Calculated properties

CdMg2Te3 in #36 by r2SCAN+D3(BJ)-ATM => average volume per atom 33.8 Å3/atom
ZnCsSbBr6 in #149 by PET-OMat-S (machine-learned potential) => average volume per atom 40.6 Å3/atom
orthorhombic CsPbBr3 in Pnma, +0.8% uniaxial strain along [001] by DFT-r2SCAN => minimum optical phonon frequency ω_min at the Γ point (imaginary modes negative) 18.84 cm⁻¹, average high-frequency dielectric constant 3.624, n_avg (long-wavelength limit, mean over directions) 1.904
SnAuSr in #194, on the lattice of BaAuSn by DFT-PBEsol (remark: doubtful) => phonon resistivity ρph perpendicular to c at room temperature 75.68 μΩ·cm, phonon contribution to the c-axis resistivity at room temperature 276.4 μΩ·cm, electron-phonon mass enhancement parameter λ 1.301